(101)-oriented α-cristobalite SiO<sub>2</sub> with a single-silanol surface concentration of 4.9 × 10¹⁴ cm⁻², O atom (in C2H6O2Si; bonded to C and Si; accepting an H bond from O; one of 2 alike) of the adsorbed product of the step O-Si(nPr)(OMe)2* + H → O-Si(OMe)2* + C3H8 (earlier: Si(nPr)(OMe)3 binds at O-H and loses OMe as MeOH), adsorbate coverage of 0.61 per nm² by r²SCAN ΔSCF on r²SCAN+rVV10 geometries (remark: its lab check passed, but had no case like this; the product may have lower forms) => O 1s core-level binding energy (CLBE, from the surface's pre-adsorption vacuum level, aligned to one measured peak) 538.47 eV, O 1s binding energy shift relative to the substrate peak 0.50 eV, ΔBE_initial(O 1s) vs. substrate peak 0.61 eV, final-state component of the O 1s CLS (referenced to the substrate line) -0.11 eV
hydroxylated alpha-phase Al<sub>2</sub>O<sub>3</sub> (0001) with 15.3 × 10¹⁴ bridging OH groups per cm², surface O atom (bonded to Al, and to Si of the adsorbate; accepting an H bond from O; 0.3 Å above the adsorbate-free surface's top heavy atom) beside the adsorbed product of the step O-H* + SiCl4 → O-SiCl3* + HCl, adsorbate coverage of 0.73 per nm² by r²SCAN ΔSCF on r²SCAN+rVV10 geometries (remark: its lab check passed, but had no case like this; the product may have lower forms) => O 1s core-level binding energy (CLBE, from the surface's pre-adsorption vacuum level, aligned to one measured peak) 535.53 eV, O 1s binding energy shift relative to the substrate peak 1.29 eV, ΔBE_initial(O 1s) vs. substrate peak 1.13 eV, final-state component of the O 1s CLS (referenced to the substrate line) 0.16 eV
(-111)-oriented monoclinic HfO<sub>2</sub> after surface hydroxylation (2.3 × 10¹⁴ terminal and 2.3 × 10¹⁴ bridging OH groups/cm²), O atom (bonded to C) of intact adsorbed Mo(CO)6, adsorbate coverage of 0.76 per nm² by PBEsol ΔSCF on r²SCAN+rVV10 geometries (remark: its lab check passed, but had no case like this; a bond of the surface opens) => O 1s core-level binding energy (CLBE, from the surface's pre-adsorption vacuum level, aligned to one measured peak) 537.97 eV, O 1s binding energy shift relative to the substrate peak 2.63 eV